Calculated properties

Boltzmann equation in r2SCAN, with K's mass set to 204.4 predicts that WKSbO$_6$ (#46) (temperature: 300, mass of: K, mass: 204.4) has a directionally averaged κ$_L$ at 300 K from the r2SCAN phonon BTE with one element's mass altered of 1.88 W/mK, a r2SCAN Boltzmann-transport lattice thermal conductivity κ$_l$ along the best-conducting direction at 300 K after mass substitution on one element of 2.18 W/mK, a lattice thermal conductivity along the least conductive direction at 300 K (BTE, r2SCAN, one element's atomic mass modified) of 1.60 W/mK, a ratio of maximum to minimum directional lattice thermal conductivity at 300 K from the Boltzmann transport equation with r2SCAN and an altered atomic mass for one element of 1.36, a mean phonon thermal conductivity of the isotopically pure crystal at 300 K from the Boltzmann transport equation in r2SCAN, with the mass of one element altered of 1.89 W/mK and a mean relative phonon linewidth at 300 K (BTE, r2SCAN, one element's mass changed) of 2.77 %.
r²SCAN predicts that CdPtSc$_4$ (#216) has a calculated electronic band gap of 0.0 eV.
Boltzmann equation in r2SCAN gives YScB$_2$O$_6$ (#148) a fractional contribution of intermode tunnelling to κ$_{ph}$ at T = 300 K from the phonon Boltzmann equation in r2SCAN of 4.02 %, a lattice thermal conductivity anisotropy ratio κ$_{max}$/κ$_{min}$ at 300 K (BTE, r2SCAN) of 1.23, a lattice thermal conductivity along the least conductive direction at 300 K (BTE, r2SCAN) of 7.61 W/mK, a mean phonon Γ/ω (r2SCAN, 300 K) of 1.7 % and a directionally averaged lattice thermal conductivity κ$_L$ at 300 K from the r2SCAN phonon BTE of 8.75 W/mK.
r2SCAN+D4 gives Sb$_4$O$_5$I$_2$ (#14) a net magnetic moment μ of 0.0 μB/atom.
HSE06 with spin-orbit coupling where it matters, over all directions gives tetragonal AgIn₂AsTe₂ (No. 119) a conduction-band effective mass of 0.05 m_0.
r2SCAN, for the best-conducting or the mean polarisation predicts that Na2MgTl (P63/mmc) has a lowest plasmon energy for the most conductive or the average polarisation of 9.06 eV.
r²SCAN gives TiNb2C2 (C2/c) a lowest principal value of ρ$_e$-ph at 300 K from the r2SCAN functional of 31.62 micro-ohm cm, a maximum-to-minimum directional resistivity ratio from the r²SCAN functional of 3.46, a phonon contribution to the resistivity at 77 K (Ziman formula, r2SCAN meta-GGA) of 7.13 micro-ohm cm, a phonon-limited (1/ρ)(dρ/dT) at T = 300 K from r2SCAN of 0.406 % per K, a r2SCAN Drude scattering time τ at 300 K of 6.6 fs and a ħω_p (r²SCAN) of 3.66 eV.
r²SCAN gives the (11-20) surface of LaAg2Zn3 (P6/mmm) a surface energy of 1.1 J/m2.